{"formula": "hydrogen interstitial near the heterointerface of an amorphous Al2O3 film on amorphous In3GaZn2O8", "case": "host a-In3GaZn2O8, depth from interface 1: 0.5 Å, bonded neighbors: 1 O at q = +1, 1 In and 1 Zn at q = -1", "xc": "HISS", "remark": "one site in one model; one charge is only metastable; the glass itself may hold the carrier; its depth differs with its charge; the same calculation in HSE06 missed its lab check", "thermodynamic charge-state transition energy (+1/-1) measured from the valence band top of amorphous In3GaZn2O8 [eV]": 3.74}
{"formula": "V_O defect in the interface region of a-HfO2 on a-In3GaZn2O8", "case": "0.7 Å from interface 2 in a-In3GaZn2O8, coordinated by 1 Hf and 3 In", "xc": "hybrid DFT (HSE06)", "remark": "one site in one model; a metastable level; the glass itself may hold the carrier; this method missed its lab check", "thermodynamic charge-state transition energy (+1/0) measured from the valence band top of amorphous In3GaZn2O8 [eV]": 2.10, "CTL (+1/0) depth below the a-In3GaZn2O8 CBM [eV]": 0.16, "thermodynamic charge-state transition energy (+1/0) measured from the valence band top of amorphous HfO2 [eV]": 2.09, "CTL (+1/0) depth below the a-HfO2 CBM [eV]": 3.46}